DFT results

Within PET-OMat-S (machine-learned potential), Pt2B in P63/mmc (+2.25% biaxial strain in the (0001) plane) is found to have a lowest optical phonon frequency at Γ (imaginary shown as negative) of 27.47 1/cm.